RhNbO4 in P2/c, (0 0 1) slab, 12.8 Å thick layer
functional: vdW-DF-cx
remark: doubtful: the gap is so narrow that the bands may be crossed or inverted
calculated E_gap: 0.14 eV

AuAsO3 in C2/m, (100) surface, 4.8 Å film
functional: r²SCAN
calculated E_gap: 1.47 eV

ZrTaC in C2/m, (1 1 0) slab, 6.1 Å thick layer
functional: AM05
calculated E_gap: 0.00 eV

Mg2HgHf3Ti3Ag3 in Cmm2
functional: HSE
calculated E_gap: 0.00 eV

Sn2Ge3C in Imm2
functional: HISS
calculated E_gap: 0.00 eV

V2Co2Zn in P4/mbm, (1 0 1) slab, 9.9 Å thick layer
functional: HSE
calculated E_gap: 0.00 eV

In2Ga2N3As in P3m1
functional: HSE
calculated E_gap: 0.00 eV

KPbP in P6_3mc, (11-20) slab, 6.2 Å thick layer
functional: GGA-PBEsol
calculated E_gap: 0.62 eV